[r2SCAN molecular dynamics] Si3N4 (silicon nitride), recoiling N atom, β-Si3N4, 3-fold-axis site, 3-coordinated (Si), 182 atoms at 0 K, PKA driven about 3° off a bond line toward the neighbour on it, 3° from the nearest bond, 87° from [0001], 0.1 Å impact parameter on the Si atom 1.7 Å ahead (remark: not checked against measurements; a lower window of damage may have been missed; from the kinematics of one head-on collision with a free atom): minimum incident H ion energy to transfer the threshold displacement energy (any surviving defect) = 196 eV, minimum incident He ion energy to transfer the threshold displacement energy (any surviving defect) = 71.0 eV, minimum incident B ion energy to transfer the threshold displacement energy (any surviving defect) = 49.9 eV, minimum incident F ion energy to transfer the threshold displacement energy (any surviving defect) = 50.2 eV, minimum incident Ar ion energy to transfer the threshold displacement energy (any surviving defect) = 63.9 eV, minimum incident As ion energy to transfer the threshold displacement energy (any surviving defect) = 92.5 eV